First-principles data

| formula | space group | case | functional | remark | result |
|---|---|---|---|---|---|
| TiVRuSn | F-43m | (110) surface, 6.7 Å film | HSE12s | - | magnetic moment 0.75 μ_B/atom |
| Hf₄Pd | I4/mmm | substitutional Mo impurity at the Hf site (MoHf) (13-fold site), on 1 of 20 sublattice sites | LDA | doubtful: it includes the strain energy of another functional's geometry | substitutional energy 1.01 eV |
| U₃Si | I4/mcm | (1 0 1) surface, 7.3 Å thick film | HSE03 | doubtful: it includes the strain energy of another functional's geometry | specific surface energy 1.84 J/m² |
| MgZnS2 | Pnma | (010) surface, 9.1 Å film | LDA | - | E_vac − E_VBM 6.15 eV |